Formula, Symmetry, Theory, Remark, ΔE_f [eV atom⁻¹]
Rh7V, "P-6m2, #187", DFT (PBEsol), -, -0.19
SrTaSbO6, P312, HSE06 hybrid DFT, -, -2.52
Ta3NaK2O9, "P-3m1, #164", MACE-MPA-0 (machine-learned potential), -, -2.81
IrNi3Au6Al2, P3m1, r2SCAN meta-GGA, -, -0.02
Pd2TiO6, "P-31m, #162", HSE06 hybrid DFT, -, -1.19
Au2VNb3, "C2/m, #12", r2SCAN+rVV10, -, -0.11
Ga6InN7, "R3m, #160", vdW-DF-C09, doubtful: it includes the strain energy of another functional's geometry, -0.65
PtLuCd2, "Cmcm, #63", PET-OMat-S (machine-learned potential), -, -0.62
TiTa2Hf3N6, "P3m1, #156", r2SCAN meta-GGA, -, -1.68
ZnBa2AsSb, "Cmc2_1, #36", PBEsol+D3, doubtful: it includes the strain energy of another functional's geometry, -0.89
Ti2NbWC3, Cm, DFT (PBEsol), -, -0.70
NbInS3, "P2_1/m, #11", DFT-LDA, doubtful: it includes the strain energy of another functional's geometry, -0.90
NbTa2HfC3, "R3m, #160", PET-OMat-S (machine-learned potential), -, -0.62
Na3ReH6, Fm-3m, r2SCAN meta-GGA, -, -0.09
Ag2ZnSnSeTe3, Cm, PBEsol+D3(BJ), -, -0.10
LiCsTeSe, "P3m1, #156", HSE06 hybrid DFT, -, -0.86
Ga5Al2As4Sb3, R3m, DFT (PBEsol), -, -0.21
Hf3GeO8, I-42m, DFT (PBEsol), -, -3.11
La2STeH2, "P-3m1, #164", PBEsol+D3(BJ), doubtful: it includes the strain energy of another functional's geometry, -1.59
Nb2ZrHfN4, "P3m1, #156", HSE06+D3(BJ), doubtful: it includes the strain energy of another functional's geometry, -1.12
Sn4CSi3, Amm2, MACE-MPA-0 (machine-learned potential), -, 0.36
C9H14I6N2O4, "P2_1, #4", rVV10, -, -0.35
Zn3Cd2Se3Te2, "Cm, #8", DFT (PBEsol), -, -0.51
Ga6InAs7, "R3m, #160", vdW-DF-C09, doubtful: it includes the strain energy of another functional's geometry, -0.29
Cu4LiNi7, "Pmm2, #25", r2SCAN meta-GGA, doubtful: it includes the strain energy of another functional's geometry, 0.03
C6H8N2, "P2_1/c, #14", SevenNet-0+D3(BJ) (machine-learned potential), -, -0.16
In8AlGaP6As4, C2, PET-OMAD-S (machine-learned potential), -, -0.23
SnZr3TaO10, "R3m, #160", SCAN+rVV10, doubtful: it includes the strain energy of another functional's geometry, -3.19
Ni2GeSi, Pmc21, DFT (PBEsol), -, -0.47
CuCeO3, "R-3c, #167", SevenNet-l3i5 (machine-learned potential), -, -2.11
Mg5Cd2S4Se3, "R3m, #160", PET-MAD-S 1.6+D3(BJ) (machine-learned potential), -, -1.37
Au6BBi2, "Fm-3m, #225", PET-OMat-S (machine-learned potential), -, 0.15